Calculated properties

* NiClF2 (space group R-3m): r²SCAN+U+rVV10 formation energy -1.44 eV per atom
* In7GeIrO8 (space group F-43m): r2SCAN formation energy -1.53 eV per atom
* Pd2SbTe3 (space group P-3m1): r2SCAN formation energy -0.31 eV per atom
* SrCa3Sn2 (space group Pmc21): r2SCAN formation energy -0.78 eV per atom